When a (010) slab of ordered Ga0.5Al0.5P (Pmc2_1, #26) (slab thickness = 13.3 Å) is calculated with DFT-PBEsol, the E_surf is 0.90 J/m2.

When Ta5Nb (P2/m) is calculated with PET-OMat-S (machine-learned potential), the ΔHf is 0.00 eV per atom.

When HfNbN2 (P-6m2) is calculated with PET-OMat-S (machine-learned potential), the wavenumber of the lowest-lying optical phonon at the Brillouin zone centre (negative if imaginary) is 139.5 cm^-1.

We ran revTPSS on a neutral yttrium-on-scandium antisite in Al1 N3 Sc1 Y1 (P3m1, #156) (simulation box of 24 atoms) and found that its calculated largest eigenvalue gap in the neighborhood of the Fermi level is 0.302 eV and its calculated E_gap (HOMO-LUMO) is 0.302 eV.

We ran PET-MAD-S 1.6 (machine-learned potential) on HfW2TiO8 (Cmmm) and found that its volume is 11.3 Å^3/atom.

When a (11-20) slab of H1 Mo1 N1 Ti1 (R3m, #160) (slab thickness = 5.9 Å) is calculated with DFT (LDA), the electron work function is 3.75 eV.

When a selenium-for-arsenic substitution in As1 Ga3 Sb2 (I-4m2, #119) (20% Se-doped) is calculated with DFT-PBEsol, the calculated E_gap (HOMO-LUMO) is 0.000 eV.

We ran DFT-PBEsol on Zn4SO3 (Pm-3m) (remark: doubtful: the cell and its end members may not have kept one structure) and found that its E_mix (ref. ZnO and ZnS, both Fm-3m) is 182.9 meV/atom.

When a film, in (100) orientation, of niobium trialuminide (NbAl3) (slab thickness of about 8 Å) is calculated with DFT-PBEsol, the electron work function is 4.40 eV.

When the (010) surface of PtPdSi2 (Pmc21) (12.2 Å film) is calculated with DFT-PBEsol, the near-Fermi-level density of states (DOS, window half-width ≈ 0.2 eV) is 0.451 states/eV per atom.

When a neutral tin-on-germanium antisite (site 3 of 5) in Ge5 Si5 Sn4 (P1, #1) (28-atom supercell, elemental reference states) is calculated with DFT-r2SCAN (remark: doubtful: it includes the strain energy of another functional's geometry), the formation energy E_f is 0.13 eV.

When a (010) slab of ordered Co2Hf0.5Zr0.5Si2 (C2/m, #12) (slab thickness = 3.7 Å) is calculated with r2SCAN+rVV10, the near-Fermi-level density of states (DOS, window half-width ≈ 0.2 eV) is 0.763 states/eV per atom.

We ran DFT (LDA) on a (110) slab of vanadium monoboride (VB) (Fm-3m, #225) (slab thickness = 10.6 Å) (remark: doubtful: it includes the strain energy of another functional's geometry) and found that its E_surf is 4.41 J/m2.

We ran DFT-r2SCAN on a (100) slab of Cd1 Ti1 (P4/nmm, #129) (slab thickness = 4.3 Å) (remark: doubtful: it includes the strain energy of another functional's geometry) and found that its E_surf is 1.57 J/m2.

When Co1 Ni1 Pt1 (P3m1, #156) is calculated with EAM (force field), the G_Hill is 57.77 GPa, the aggregate Young's modulus Y (VRH) is 157.1 GPa, the C11 is 288.2 GPa, the C12 is 155.9 GPa, the C13 is 129.3 GPa and the C33 is 280.5 GPa.

When FeB-type titanium monosilicide (Pnma, #62) is calculated with DFT-r2SCAN (remark: doubtful: it includes the strain energy of another functional's geometry), the ΔHf is -0.80 eV per atom. When it is measured, the formation enthalpy is -39.2 kcal/mol (298 K).

When a neutral Ti interstitial in Ti (P6/mmm) (36-atom cell, from the pure elements) is calculated with DFT-r2SCAN, the formation energy E_f is 4.17 eV.

When Ir2 Ni3 Pd2 Pt1 Si4 (Pm, #6) is calculated with optB86b-vdW, the near-Fermi-level density of states (DOS, window half-width ≈ 0.4 eV) is 0.346 states/eV per atom.

We ran PET-OMAD-S+D3(BJ) (machine-learned potential) on a (100) slab of Ir1 Sb1 Te1 (Pca2_1, #29) (slab thickness = 12.8 Å) and found that its E_surf is 1.71 J/m2.

We ran optB88-vdW on the neutral gold vacancy in Au3 O2 Rb1 (P-3m1, #164) (36-atom supercell, elemental reference states) (remark: doubtful: it includes the strain energy of another functional's geometry) and found that its formation energy E_f is 0.35 eV.

We ran DFT-PBE on a neutral hydrogen interstitial in tantalum digermanide (TaGe2) (P3_212, #153) (simulation box of 27 atoms) and found that its max. displacement of host atoms is 0.187 Å.

We ran DFT-PBEsol on the neutral silver vacancy in Ag2 Sr1 (Imma, #74) (simulation box of 24 atoms) and found that its near-Fermi-level density of states (DOS, window half-width ≈ 0.4 eV) is 0.409 states/eV per atom.

We ran PET-OMAD-S (machine-learned potential) on O1 S1 Zn2 (P4/mmm, #123) (remark: doubtful: the cell and its end members may not have kept one structure) and found that its E_mix (ref. ZnO and ZnS, both Fm-3m) is 225.5 meV/atom.

We ran DFT-PBE on a sulfur-for-arsenic substitution (site 2 of 2) in As2 In6 P3 Sb1 (P3m1, #156) (substitution level 1/6) (remark: doubtful: it includes the strain energy of another functional's geometry) and found that its energy of substitution is -0.19 eV.